Compound, Space group, Method, Remark, Bulk/shear modulus ratio, vl [km/s], Shear-wave speed cs [km/s], Mean acoustic wave velocity [km/s], Debye characteristic temperature [K], Minimum lattice thermal conductivity [W/mK]
Ni₅EuAs₃, Cmcm, r2SCAN meta-GGA, "metallic, and in good metals electrons carry most of the heat", 2.46, 5.02, 2.58, 2.89, 352, 0.95